Hf$_{3}$Mn$_{2}$Au (P4/mmm, #123) | r2SCAN | N(E$_{F}$): 1.03 per eV per atom
Er$_{3}$Pd$_{8}$Sb$_{4}$ (Fm$\bar{3}$m, #225) | r2SCAN | Er-5d N(E$_{F}$) per eV per Er atom: 0.65 | Pd-4d N(E$_{F}$) per eV per Pd atom: 0.46 | Sb-5s N(E$_{F}$) per eV per Sb atom: 0.053 | Sb-5p N(E$_{F}$) per eV per Sb atom: 0.50